triclinic Fe<sub>9</sub>Ti<sub>7</sub>O<sub>24</sub> in P1
functional: r2SCAN+U
m<sub>h</sub>* (4° from b): 19 mₑ
valence-band hole effective mass at an angle of 2° to the reciprocal axis c*: 34 mₑ

monoclinic Rb<sub>6</sub>ICl<sub>5</sub> in C2/m
functional: r2SCAN+rVV10
valence-band hole effective mass at an angle of 4° to c: 10 mₑ
hole effective mass at 4° from the normal to the bc plane: 17 mₑ
hole effective mass along [010]: 23 mₑ

C16H12N2O5Pb in C2/c
functional: r2SCAN+rVV10
hole eff. mass (6° from a): 0.94 mₑ
valence-band hole effective mass at an angle of 6° to the reciprocal axis c*: 6.1 mₑ

orthorhombic BiInO<sub>3</sub> (bismuth indate) in Pcca
functional: DFT-r2SCAN
effective mass of holes in the a direction: 1.4 mₑ
hole effective mass along [010]: 2.2 mₑ
m<sub>h</sub>* along c: 5.5 mₑ

monoclinic K<sub>3</sub>Sr(PO<sub>4</sub>)<sub>2</sub> in C2/m
functional: DFT-r2SCAN
hole effective mass at 12° from [101]: 9.9 mₑ
hole effective mass along [010]: 15 mₑ
hole effective mass at 5° from [10−1]: 29 mₑ

LaCrO4Cl in C2/m
functional: DFT-r2SCAN
m<sub>h</sub>* along c: 0.64 mₑ

SiO2 in Imma
functional: DFT-r2SCAN
effective mass of holes in the a direction: 1.2 mₑ
hole effective mass along [010]: 6.8 mₑ
m<sub>h</sub>* along c: 23 mₑ

trigonal KYPdCl<sub>6</sub> in P312
functional: r2SCAN+rVV10
effective mass of holes in the a–b plane: 15 mₑ

triclinic MgNi<sub>2</sub>O<sub>4</sub> in P-1
functional: r2SCAN+U
hole eff. mass (15° from a): 1.6 mₑ
hole effective mass at 18° from [1−11]: 3.0 mₑ
hole effective mass at 10° from [011]: 11 mₑ

monoclinic Gd<sub>2</sub>TiO<sub>5</sub> in P2<sub>1</sub>/c
functional: DFT-r2SCAN
valence-band hole effective mass at an angle of 3° to c: 4.2 mₑ
hole effective mass at 3° from the normal to the bc plane: 7.9 mₑ
hole effective mass along [010]: 9.5 mₑ

triclinic Tl<sub>3</sub>MnBr<sub>6</sub> in P-1
functional: r2SCAN+U+rVV10
m<sub>h</sub>* (13° from b): 0.90 mₑ
hole effective mass at 13° from the normal to the bc plane: 6.6 mₑ

orthorhombic RbPaPuO<sub>6</sub> in Imma
functional: DFT-r2SCAN
effective mass of holes in the a direction: 9.3 mₑ
m<sub>h</sub>* along c: 20 mₑ
hole effective mass along [010]: 38 mₑ

hexagonal In<sub>2</sub>SiF<sub>6</sub> in P6<sub>3</sub>mc
functional: DFT-r2SCAN
effective mass of holes in the a–b plane: 4.5 mₑ
m<sub>h</sub>* along c: 2.9 mₑ

tetragonal C<sub>4</sub>H<sub>16</sub>Cl<sub>2</sub>N<sub>8</sub>NiS<sub>4</sub> in I4
functional: r2SCAN+rVV10
effective mass of holes in the a–b plane: 14 mₑ

tetragonal Na<sub>5</sub>Eu<sub>4</sub>Si<sub>4</sub>O<sub>16</sub>F in I-4
functional: DFT-r2SCAN
effective mass of holes in the a–b plane: 39 mₑ
m<sub>h</sub>* along c: 15 mₑ

orthorhombic FrNiAlF<sub>6</sub> in Imma
functional: r2SCAN+U
hole effective mass along [010]: 1.9 mₑ
m<sub>h</sub>* along c: 45 mₑ

CeTaO4Br in C2/m
functional: DFT-r2SCAN
m<sub>h</sub>* along c: 0.41 mₑ

monoclinic CsTlSiSe<sub>2</sub>S in C2/m
functional: r2SCAN+rVV10
hole effective mass along [010]: 0.68 mₑ
hole eff. mass (17° from a): 3.8 mₑ
valence-band hole effective mass at an angle of 17° to the reciprocal axis c*: 4.9 mₑ

monoclinic Ba<sub>6</sub>BiAs<sub>2</sub>P in P2<sub>1</sub>/c
functional: r2SCAN+rVV10
hole effective mass along [010]: 2.0 mₑ
effective mass of holes in the a direction: 2.4 mₑ
m<sub>h</sub>* (⊥ ab plane): 8.1 mₑ

rhombohedral CsGaAl<sub>2</sub>Cl<sub>8</sub> in R-3
functional: r2SCAN+rVV10
effective mass of holes in the a–b plane: 5.2 mₑ
m<sub>h</sub>* along c: 44 mₑ

triclinic CuMg<sub>2</sub>WO<sub>6</sub> in P1
functional: DFT-r2SCAN
m<sub>h</sub>* (20° from b*): 0.79 mₑ
hole eff. mass (8° from a): 2.8 mₑ

monoclinic BaCuOsO<sub>6</sub> in C2
functional: DFT-r2SCAN
effective mass of holes in the a direction: 1.9 mₑ
hole effective mass along [010]: 2.6 mₑ

rhombohedral Ba<sub>3</sub>YRhO<sub>6</sub> in R-3c
functional: DFT-r2SCAN
effective mass of holes in the a–b plane: 8.6 mₑ
m<sub>h</sub>* along c: 5.3 mₑ

monoclinic C<sub>5</sub>H<sub>7</sub>ClNO<sub>4</sub>PZn in P2<sub>1</sub>/c
functional: r2SCAN+rVV10
hole effective mass along [010]: 6.1 mₑ
effective mass of holes in the a direction: 6.5 mₑ